Computed values

## SrBe2N2 (I4/mcm), Si on N's site
r2SCAN with HSE06 band edges results
transition level above valence band (0/-1): 2.42 eV
transition level below conduction band (0/-1): 0.65 eV

## wurtzite GaN (P63mc), Fe on Ga's site next to interstitial F
r²SCAN results
remark: Fe_Ga–F_i can rearrange into a lower defect
transition level above valence band (0/-1): 0.98 eV

## alpha-aluminium oxide (R-3c, #167), N(O)-Vac(Al)
HSE results
remark: N_O–v_Al(-4) may not be converged; N_O–v_Al can rearrange into a lower defect
transition level above valence band (-3/-4): 4.34 eV
transition level below conduction band (-3/-4): 3.77 eV

## BaSiO3 (P212121), P on Si's site
r2SCAN with HSE06 band edges results
transition level above valence band (+1/-1): 4.94 eV
transition level below conduction band (+1/-1): 1.43 eV

## baddeleyite-type hafnium dioxide, Sn(Hf)-Liᵢ
PBE0 results
transition level above valence band (+1/-1): 4.68 eV

## Tl3BS3 (P21/m), S on Tl's site, site 4f at 0.28 0.55 0.67
r2SCAN with HSE06 band edges results
remark: further charges may be stable
transition level above valence band (+1/0): 0.76 eV
transition level below conduction band (+1/0): 1.00 eV

## orthorhombic Cu₃P₄S₃Br₃ (Pnma, #62), O(Br) center, Wyckoff position 8d at (0.2, 0.05, 0.84)
HSE results
transition level above valence band (0/-1): 1.18 eV
transition level below conduction band (0/-1): 1.52 eV

## defect chalcopyrite zinc gallium telluride, Mg(Ga) center, 2c site (0, 0.5, 0.25)
HSE results
transition level above valence band (0/-1): 0.05 eV
transition level below conduction band (0/-1): 1.76 eV

## orthorhombic Mg₅Se₄S (Immm, #71), Fe(Mg) center, crystallographic site 4i, (x, y, z) = (0, 0, 0.2)
r2SCAN with HSE06 band edges results
transition level above valence band (+1/0): 0.83 eV
transition level below conduction band (+1/0): 1.86 eV
transition level above valence band (0/-1): 2.54 eV
transition level below conduction band (0/-1): 0.16 eV

## NaRhZrO4 (Imma), Rh vacancy
HSE results
transition level above valence band (-2/-3): 1.27 eV
transition level below conduction band (-2/-3): 1.81 eV

## cubic Sc2O3 (Ia-3), F on O's site next to N on O's site
HSE results
remark: the host may rearrange around F_O–N_O(+5)
transition level above valence band (+5/+3): 0.98 eV
transition level below conduction band (+5/+3): 4.72 eV

## brannerite-type ZnV2O6 (C2/m), V on Zn's site
HSE results
transition level above valence band (+3/+2): 1.32 eV
transition level below conduction band (+3/+2): 2.50 eV
transition level above valence band (+2/+1): 1.79 eV
transition level below conduction band (+2/+1): 2.03 eV
transition level above valence band (+1/0): 3.13 eV
transition level below conduction band (+1/0): 0.68 eV